Computed values

| compound | space group | system | functional | remark | top zone-centre optical mode [cm⁻¹] |
|---|---|---|---|---|---|
| WPtCu | P4/nmm | - | WC | without LO-TO splitting | 254 |
| ordered In0.25Ga0.75P0.25Sb0.75 | No. 156 | in the InGa3PAs3 lattice | PET-OMAD-S (machine-learned potential) | without LO-TO splitting | 370 |
| PtNi | R-3m | +1% biaxial strain in the (11-20) plane, other dimensions held | GGA-PBEsol | without LO-TO splitting | 246 |
| Sn7C | No. 25 | +1.5% strain along the [001] axis, no transverse cell relaxation | r2SCAN meta-GGA | without LO-TO splitting | 488 |